DFT results

Calculations on the recoil ejection of Si from the surface of Si(111), with one CH3 on each top Si atom (kick along the outward normal to the Si atom, which has 4 Si-Si bonds to the surface and lies 3.09 Å below the highest atom, 1.15 nm² cell at 0 K, one trajectory after a recoil of 16.5 eV) with r2SCAN molecular dynamics yield an atomic-sphere magnetic moment of the Si at t = 5.14 fs of 0.00 μB, an atomic-sphere magnetic moment of the Si at t = 10.62 fs of 0.00 μB, an atomic-sphere magnetic moment of the Si at t = 15.57 fs of 0.19 μB, an atomic-sphere magnetic moment of the Si at t = 22.27 fs of 0.16 μB, an atomic-sphere magnetic moment of the Si at t = 30.32 fs of 0.05 μB and an atomic-sphere magnetic moment of the Si at t = 37.8 fs of 0.12 μB.